Simulation summary

O* on the Pt(111)-supported Rh monolayer with -1.3% applied strain by HSE06 (VASP, free layers: 2, k points: 12, layers: 4) → O adsorption energy at 1/4 ML coverage -2.66 eV, Φ(1/4 ML) − Φ(clean) 0.68 eV
a-Ti0.50Si0.50/Si (contact sample 14, dopant: Sb_Si, plane 3, site 4, NN: 4 Si) by r²SCAN → dopant-induced volume change 10.0 Å3, energy left over after taking out the dopant atom 0.00047 eV, abs(ΔV) remaining after removal of the dopant 0.16 Å3
oxygen on the (110) face of molybdenum subjected to -3% strain by the mean of r2SCAN and BEEF-vdW → O adsorption energy at 1/4 ML coverage -4.18 eV, layer inversion energy for the two outermost layers under adsorbed oxygen 0.00 eV per atom
oxygen on a monolayer of Pt on Ru(0001), after 1 L of O2 at 350 K by kinetic Monte Carlo on the mean of r2SCAN and BEEF-vdW → O* coverage 0.00 ML
Σ = 9 (221) coincidence site lattice boundary in pure copper by r²SCAN → interfacial energy of the grain boundary 0.867 J m⁻², excess volume per unit grain boundary area 0.297 Å, specific resistance AR 0.254 fΩ m²
Mo Σ7(123) GB with O interstitials at sites 1 and 3 by r2SCAN (CP2K, on a learned potential's structure, mesh ang: 28, transmission mesh ang: 130) → specific resistance AR 1.493 fΩ m²
a-Ti0.50Si0.50/Si (contact sample 26, dopant: C_Si, plane 4, site 2, NN: 4 Si) by r²SCAN → dopant-induced volume change -15.7 Å3, energy left over after taking out the dopant atom 0.0019 eV, abs(ΔV) remaining after removal of the dopant 0.034 Å3
a-Ti0.50Si0.50/Si (contact sample 1, dopant: B_Si, plane 3, site 2, NN: 4 Si) by r²SCAN → dopant-induced volume change -12.6 Å3, energy left over after taking out the dopant atom 0.00023 eV, abs(ΔV) remaining after removal of the dopant 0.071 Å3